Computed values

[DFT-HSE06] Si dangling bond with three O back bonds near the interface of SiO2 on 4H-SiC{0001} polar faces, 4.6 Å into the amorphous SiO2 from interface 1, the Si face, (0001), of 4H-SiC against SiO2, total charge 0, reaction: Si-H + NH3 → Si-NH2 + H2 (remark: one path at one site in one model; an end point may not be fully relaxed; more than one step, with one saddle converged; not checked against measurements): transition-state energy relative to the isolated neutral passivated site and gas-phase NH3 = 2.14 eV
[HISS] Si dangling orbital (•Si≡Ge2O) in the near-interface region of HfO2/SiO2 on (001)-oriented Si0.75Ge0.25 strained to the Si lattice, 0.4 Å into the Si0.75Ge0.25 from interface 4, the lower (001) face of Si0.75Ge0.25 against SiO2, total charge 0, reaction: Si-H + NH3 → Si-NH2 + H2 (remark: one path at one site in one model; not checked against measurements): transition-state energy relative to the isolated neutral passivated site and gas-phase NH3 = 1.51 eV